First-principles data

Si0.5Ge0.5(100) with Si–OH and Ge–H on each dimer, the two orientations alternating along the row, recoil ejection of GeH from the surface, single trajectory, recoil energy 8.597 eV, whole GeH group kicked along the outward surface normal, 3 Ge–Si bonds to the surface, group's Ge atom 2.14 Å below the topmost atom, 1.22 nm² cell, 0 K / r2SCAN molecular dynamics / trajectory angle to the surface normal upon detachment of the germanium: 33 ° / tangential kinetic energy of the germanium atom as it breaks free of the surface: 0.18 eV / total kinetic energy of the slab atoms at the moment the Ge comes clear: 0.96 eV / greatest atomic displacement in the substrate at the instant the recoiling Ge escapes: 3.61 Å
initially bare amorphous HfO2 surface with O replaced by 2 Br (0.8 per nm²), recoil ejection of Hf from the surface, θ = 0° kick along the outward normal to Hf, 19.2 eV, anchored by 5 Hf-O and 1 Hf-Br bonds, 1.65 Å below the highest atom, 1.19 nm² cell, 0 K, single trajectory / r2SCAN molecular dynamics (remark: a learned potential made the glass) / polar ejection angle θ of HfBrO2 at the moment of escape: 18 ° / lateral KE of the ejected HfBrO2 as it comes clear: 0.23 eV / ro-vibrational KE of HfBrO2 upon detachment from the surface: 0.95 eV / kinetic energy in the slab upon escape of the HfBrO2 species: 1.29 eV / largest slab-atom displacement at the moment the ejected HfBrO2 comes clear: 0.87 Å